DFT results

[PBE] intermetallic Fe2RhCo (Cmcm, orthorhombic), +3% isotropic strain within the (001) plane: net magnetization = 2.17 μB per atom
[LDA] chromium vanadium sulfide CrVS4 (P-6m2, hexagonal), +0.75% isotropic strain within the (0001) plane: net magnetization = 0.00 μB per atom
[PBE] B20-type manganese monogermanide, -0.75% isotropic strain within the (001) plane: net magnetization = 1.00 μB per atom; vs experiment: unstrained MnGe (B20, P213): saturation moment per atom 0.95 μB (in a saturating field, 5 K, approximate; field-induced technical saturation above about 13 T, helimagnet, magnetization curves)
[RPBE] intermetallic SmLa (R-3m, rhombohedral): net magnetization = 3.43 μB per atom
[r2SCAN] strontium yttrium vanadium oxide SrYV3O7 (Cmm2, orthorhombic): net magnetization = 0.00 μB per atom
[r2SCAN] cadmium manganese selenide CdMnSe2 (Cm, monoclinic), +2.25% strain applied along the [001] axis: net magnetization = 0.00 μB per atom
[PBEsol] Pb2RuTaO6 (P4/mmm), +2% uniaxial strain along [001]: net magnetization = 0.10 μB per atom
[HSE06] barium titanium ruthenium oxide Ba2TiRuO6 (P4/mmm, tetragonal), +1.5% isotropic strain within the (100) plane (remark: doubtful): net magnetization = 0.01 μB per atom
[revTPSS] LaFeO3 (lanthanum ferrite) (Pm-3m, cubic): net magnetization = 0.54 μB per atom; vs experiment: LaFeO3 (orthorhombic perovskite, Pnma): saturation moment per atom 0.0088 μB (single crystal, in a saturating field, weak ferromagnetic moment of canted antiferromagnet, bulk)
[r2SCAN] intermetallic TaFe2 (Fd-3m, cubic): net magnetization = 1.37 μB per atom
[r2SCAN] MnCo (Pm-3m): net magnetization = 2.03 μB per atom
[HSE06] magnesium nickel oxide MgNiO2 (C2/m, monoclinic), -0.75% isotropic strain within the (001) plane: net magnetization = 0.50 μB per atom
[LDA] titanium vanadium phosphide TiVP2 (Imm2, orthorhombic), +1.6% isotropic strain within the (010) plane (remark: doubtful: the smearing may have much effect on the result): net magnetization = 0.00 μB per atom
[LAK] manganese iron arsenide MnFeAs (P4/nmm, tetragonal), -1.5% strain applied along the [110] axis: net magnetization = 0.00 μB per atom
[PBE] NiPdPt2Co4O8 (C2/m, monoclinic) (remark: doubtful): net magnetization = 0.04 μB per atom
[PBE] barium lanthanum iron oxide BaLaFe2O6 (Fm-3m, cubic), -3% strain applied along the [111] axis: net magnetization = 0.66 μB per atom